Computed values

According to LAK on r2SCAN geometries, a Zn atom (bonded to 4 O at 1.92 to 1.99 Å) in a-InGaZnO4 cooled at a rate of 270 × 10¹² K/s (sample 7, generated by quenching, no defect introduced) (remark: such values missed their lab check; a learned potential made the glass) has a quadrupole coupling C_Q of ⁶⁷Zn of 17.9 MHz. At the HSE06 on r2SCAN geometries (VASP) level, Sn on In's site at the intrinsic stacking fault on (111) in InP (F-43m) (charge +1) (remark: not checked against measurements; uncertain by about 0.005 eV from the potential step across the fault) shows a segregation energy (on the site nearest the fault plane, negative if bound, from the side of the polar fault on which the guest's energy is lower) of 0.017 eV and a segregation energy (on the lowest site near the fault, negative if bound, from the side of the polar fault on which the guest's energy is lower) of -0.003 eV. At the rev-vdW-DF2 level, NO adsorbed on Mo/N-terminated β-Mo2N(001) (remark: this method missed its lab check on binding energies) shows a harmonic free energy of adsorption at 10 Pa (200 °C) of -2.48 eV, a harmonic free energy of adsorption at 10 Pa (300 °C) of -2.22 eV and a harmonic free energy of adsorption at 10 Pa (400 °C) of -1.96 eV. At the r2SCAN+rVV10 level, wurtzite-type AlN with calcium substituted on 8.33% and tantalum on 4.17% of the cation sites (single-domain, fully relaxed Al42Ca4Ta2N48 supercell, one special quasi-random structure) (remark: not checked against measurements) shows an elastic constant C11 of 341 GPa, an elastic constant C12 of 136 GPa, an elastic constant C13 of 117 GPa, an elastic constant C33 of 302 GPa and an elastic constant C44 of 104 GPa. At the r2SCAN+rVV10 level, the reaction Ru(EtCp)2 → C14H17Ru* + H* (by C-H scission; Ru(EtCp)2 = bis(ethylcyclopentadienyl)ruthenium) at a full inhibitor layer of (dimethylamino)trimethylsilane (bound by SiMe3(NMe2) → SiC5H14N* + ½ H2; 1.9 per nm²) on clean (0001) facet of Ru (lateral cell area: 1.57 nm²) (remark: the inhibitors move aside, over an unknown barrier) shows a Bader charge of the reacting Ru atom at the transition state of 0.11 e, a Bader charge of the reacting C atom at the transition state of -0.24 e and a Bader charge of the reacting H atom at the transition state of -0.02 e. According to rev-vdW-DF2//r2SCAN+rVV10, the reaction Sn* + 4 F* + 2 Al(CH3)3(g) → Sn vacancy + SnF2(CH3)2(g) + 2 AlF(CH3)2(g) at a top Sn atom (originally bonded to 5 O and 1 F) on fluorinated rutile SnO2(110), with 9.3 F per nm² (1.29 nm² cell) (remark: r2SCAN+rVV10 missed its lab check on which materials etch; sensitive to the slab's thickness) has an overall reaction energy per atom removed of 1.39 eV. At the RPBE on r2SCAN+rVV10 geometries level, one Cu adatom on unsupported graphene with a double vacancy whose 4 dangling bonds are each capped by one H (remark: the same calculation in r2SCAN+rVV10 missed its lab check) shows a binding energy (at its deepest site, against the free atom, positive if bound) of 0.38 eV, an energy relative to the free atom (at the transition state for passing through) of 0.75 eV, an energy relative to an adatom on the pristine sheet (at its deepest site) of -0.48 eV and an energy relative to an adatom on the pristine sheet (at the transition state for passing through) of 0.64 eV. According to r²SCAN, interstitially incorporated Ru in amorphous La2Si2O7 (charge state +4, averaged over the lowest-energy site in each cell) (remark: a learned potential made the glass) has a Bader charge of Ru of 1.78 e and a net spin moment of 2 μB. At the RPBE on r2SCAN+rVV10 geometries level, one Sb atom on free-standing monolayer 1H-MoS2 with two neighbouring empty S columns (remark: the same calculation in r2SCAN+rVV10 missed its lab check) shows a binding energy (at its deepest site, against the free atom, positive if bound) of 2.42 eV, an energy relative to the free atom (at the transition state for passing through) of 0.72 eV, an energy relative to an adatom on the pristine sheet (at its deepest site) of -2.62 eV and an energy relative to an adatom on the pristine sheet (at the transition state for passing through) of 0.52 eV. According to DD-r2SCAN, a vacant O site (Va_O) in alpha-aluminum oxide (R-3c, No. 167) (net spin moment: 0 μB for charge 0, 1 μB for charge -1) (remark: one charge is never the lowest (negative U)) has a transition level above valence band (0/-1) of 9.06 eV and a transition level below conduction band (0/-1) of 1.09 eV. At the PBEsol ΔSCF on r2SCAN geometries level, a F–C defect pair (F_i–C_Si) in c-silicon (charge -1, atom: F with 2 Si at 1.89 to 2.01 Å, part of the defect) (remark: such values missed their lab check, which had only other elements; one k-point can split like atoms by about 0.3 eV) shows a core-level F 1s binding-energy shift (relative to interstitial F at charge +1) of -3.44 eV. At the ωB97M-V/SMD//B3LYP-D4 level, the second intermediate in the aqueous oxidation of the Si-Sn bond of SiF3-SnH3 (a cluster model of SiGeSn) by HO2⁻ (3 further explicit waters, etchant at 1 mol/L, multistep oxidation; at this point: with the bond broken and a new group on the center) shows an intrinsic atomic orbital charge on the central Si of 2.11 e, an intrinsic atomic orbital charge on the leaving Sn of -0.08 e and a Si-O Wiberg bond order (new bond) of 0.89. At the r²SCAN level, an O atom (bonded to 1 Ga and 3 Zn; 3.69 Å from the defect) at an O vacancy holding one H (charge -1; as H on metal; the missing O was bonded to 2 Ga and 1 Zn; nearest metals Ga at 1.8 Å, Zn at 2.0 Å, Ga at 2.4 Å, Zn at 2.5 Å and Zn at 3.1 Å) in amorphous InGaZnO_x (In/Ga/Zn molar ratio 1/3/6) (remark: such values missed their lab check; a learned potential made the glass; it may ionize in a larger cell; metals trap two of the electrons, and in HSE06 such forms are almost never as stable as charge +1) shows a quadrupole coupling C_Q of ¹⁷O of 2.47 MHz and a field-gradient asymmetry η of 0.60. According to optB88-vdW//rev-vdW-DF2, an atomic Cl adlayer on Si-terminated HfSi(210) (b < c < a) (simulation cell of 1.07 nm² in the surface plane) (remark: not checked against measurements; the surface itself rearranges) has a mean formation energy per adsorbate (9.4 per nm², against Cl2(g)) of -2.08 eV. According to PBEsol ΔSCF on r2SCAN+rVV10 geometries, an N atom (in C12H31AlN3; bonded to 2 C and Al; accepting an H bond from O) of reacted Al(NEt2)3 (turned into C12H31AlN3 (with H from the slab, on O)) on (101) surface of α-cristobalite SiO2 with a single-silanol density of 4.9 nm⁻² (adsorbate coverage of 0.61 per nm²) (remark: not checked against measurements; other products may be lower) has a core-level N 1s binding-energy shift (relative to N bonded to 2 C and Al in gaseous Al(NEt2)3) of 0.47 eV. According to r2SCAN-D4//ωB97X-D3(BJ), the gas-phase dissociative electron attachment e⁻ + SeH(SiMe3) → Se(SiMe3) + H⁻ (remark: not checked against measurements) has a thermochemical threshold energy at 0 K of 2.56 eV. According to r2SCAN+rVV10, sphalerite-structure GaN:(Zn,Ti) with 4.17 at.% Zn and 4.17 at.% Ti relative to all cations (zero external stress, random alloy modelled by one Ga44Zn2Ti2N48 SQS) (remark: not checked against measurements) has a lattice constant a of 4.498 Å. According to LAK ΔSCF on r2SCAN geometries, an O atom (neighbours In at 2.11 Å (which has 5 O), In at 2.15 Å (5 O), In at 2.27 Å (6 O), In at 2.36 Å (6 O)) in a-In2O3 (sample 1, generated by quenching, no defect introduced) (remark: not checked against measurements; a learned potential made the glass) has a core-level O 1s binding-energy shift (relative to its element's mean in the defect-free film) of 0.09 eV. According to transition-state theory on RPBE//r2SCAN+rVV10, the reaction NH3(g) + CH3* → NH2* + CH4(g) (exchange with a surface group; the molecule's H atom bonds to the surface group's C atom, and the rest of the molecule stays on the surface) at a surface Al atom next to N on GaN (10-10) surface, otherwise clean (co-adsorbed H on an adjacent N, slab supercell with 1.32 nm² surface area per side) (remark: not checked against measurements) has a log10 of the rate of crossing the barrier in s⁻¹ (from the gas at 1 Torr, per free site, 700 °C) of 0.1, a log10 of the rate of crossing the barrier in s⁻¹ (from the gas at 1 Torr, per free site, 900 °C) of 0.4, a log10 of the rate of crossing the barrier in s⁻¹ (from the gas at 1 Torr, per free site, 1100 °C) of 0.7, a log10 of the rate constant of crossing the barrier in s⁻¹ (from the adsorbed state, 700 °C) of 6.7, a log10 of the rate constant of crossing the barrier in s⁻¹ (from the adsorbed state, 900 °C) of 7.8 and a log10 of the rate constant of crossing the barrier in s⁻¹ (from the adsorbed state, 1100 °C) of 8.6. According to ωB97M-V/C-PCM//B3LYP-D4, the Si–O cleavage reaction Si(OH)3–OZr(OH)3 + F⁻ in water (zirconium silicate cluster model) (3 added explicit waters, c(etchant) = 1 mol/L, along the associative path) (remark: this method missed its lab check; includes the metal's uptake of water; the metal may hold too few waters; forms with a further bridge, which can be much lower, were left out) has a Gibbs energy of the reactant complex relative to the separated reactants (25 °C) of -73.9 kJ/mol, a Gibbs energy of the first transition state relative to the separated reactants (Si-F forms, 25 °C) of -0.3 kJ/mol, a Gibbs energy of the intermediate relative to the separated reactants (adduct, 25 °C) of -42.3 kJ/mol, a Gibbs energy of the second transition state relative to the separated reactants (Si-O breaks, 25 °C) of -14.3 kJ/mol and a Gibbs energy of the product complex relative to the separated reactants (25 °C) of -41.3 kJ/mol. According to HSE06-D3(BJ)//r2SCAN+rVV10 with a ωB97M-V cluster correction, the reaction NH2* → NH* + H* (decomposition of an adsorbed fragment; the group's H moves to a surface C atom that is two bonds from its site) at two neighbouring atoms of a step's edge (C-NH2 and bare C) on bilayer-stepped 4H-SiC(0001), otherwise H-saturated (2.62 nm² slab cell) (remark: r2SCAN+rVV10 missed its lab check on barriers; the reference surface relaxed to a lower form) has an activation barrier of 1.48 eV and a reverse barrier of 1.83 eV. At the scalar-relativistic ωB97M-V level, a pair of neutral Cl and Y atoms in vacuum (state: lowest found, energy reference: free atoms) (remark: not checked against measurements) shows an interaction energy (1.8 Å apart) of 0.063 eV, an interaction energy (2 Å apart) of -3.586 eV and an interaction energy (2.2 Å apart) of -5.022 eV. According to rev-vdW-DF2, HI adsorbed on Si-terminated TiSi(210) (axes b < c < a) (remark: this method missed its lab check) has an adsorption energy (negative if bound) of -0.67 eV. According to RPBE on rescaled r2SCAN geometries, one oxygen atom introduced into the amorphous Ti37Al27C36 structure (one simulation cell, energetically preferred site, three Al atoms at 1.75, 1.77 and 1.83 Å, ZPE neglected) (remark: not checked against measurements; a learned potential made the glass) has a solution energy at the most stable site (per atom, from triplet O2 gas) of -4.35 eV. At the scalar-relativistic r2SCAN level, a pair of neutral Si and Cd atoms in vacuum (lowest-energy state found, classical scattering from the repulsive branch, Cd incident on Si at rest, as a function of laboratory energy) (remark: not checked against measurements) shows a nuclear stopping cross section (at 500 eV) of 602 eV Å², a nuclear stopping cross section (at 1501 eV) of 1120 eV Å², a nuclear stopping cross section (at 5003 eV) of 1900 eV Å² and a nuclear stopping cross section (at 15008 eV) of 2720 eV Å². According to ωB97M-V//ωB97X-D3(BJ), the gas-phase dissociative electron attachment e⁻ + SiMe(OMe)3 → SiMe(OMe)2 + OCH3⁻ (remark: not checked against measurements) has a thermochemical threshold energy at 0 K of 3.82 eV. According to r²SCAN, interstitially incorporated Al in amorphous Al2SiO5 (charge state +3, averaged over the lowest-energy site in each cell) (remark: a learned potential made the glass) has a Bader charge of Al of 2.59 e and a net spin moment of 0 μB. At the r2SCAN + harmonic transition-state theory level, a near-interface Si dangling bond with three N back-bonds at Si3N4 on both polar faces of Al0.25Ga0.75N (5.1 Å into the amorphous Si3N4 from interface 2, the N face, (000-1), of Al0.25Ga0.75N against Si3N4, total charge +1, reaction: Si-H + H on an anion → bare Si + H2) (remark: one path at one site in one model; the H2 is bound to the site; the reactants have a lower arrangement; only H's modes are counted; no tunnelling; not checked against measurements) shows a kinetic isotope effect on the forward rate, hydrogen over deuterium (at 125 °C) of 3.9 and a kinetic isotope effect on the forward rate, hydrogen over deuterium (at 400 °C) of 2.4. At the HSE level, P replacing O (P_O) in monoclinic hafnia (charge +2, spin 1/2, on the O site with 3 Hf at a mean 2.08 Å, about C1 symmetry, nucleus: O with 4 Hf at 2.12 to 2.28 Å, 2.77 Å from the atom with the most spin) (remark: this charge is never the stable one) shows a net p spin on the atom (in its PAW sphere) of 0.026 electrons. According to HSE06 on r2SCAN+rVV10 geometries, B-doped layered hexagonal GaN (4.17% of cation sites, layers held flat) (epitaxial constraint: wurtzite-phase (0001), biaxial strain -2%, single quasirandom configuration, Ga46B2N48) (remark: not checked against measurements) has a highest filled level relative to the wurtzite film's (aligned at the anions) of -0.28 eV and a lowest empty level relative to the wurtzite film's (aligned at the anions) of -0.36 eV. According to LAK on r2SCAN geometries, an O atom (of a hydroxyl; neighbours In at 2.25 Å (which has 5 O), In at 2.27 Å (6 O), In at 2.34 Å (6 O); H at 0.994 Å; 0.99 Å from the defect) at interstitial H (charge -1; as a hydroxyl; nearest metals Zn at 2.6 Å, In at 2.7 Å, In at 2.8 Å, Zn at 2.9 Å and Zn at 2.9 Å) in a-InZnO (In:Zn = 1:3) (remark: such values missed their lab check; a learned potential made the glass; it may ionize in a larger cell; metals trap two of the electrons, and in HSE06 such forms are almost never as stable as charge +1) has a quadrupole coupling C_Q of ¹⁷O of -5.11 MHz and a field-gradient asymmetry η of 0.41. At the HSEsol level, Y on Hf's site in HfSiO4 (I41/amd) (in its lowest form at each charge) (remark: not checked against measurements) shows a relaxation volume (charge 0) of 9.4 Å³.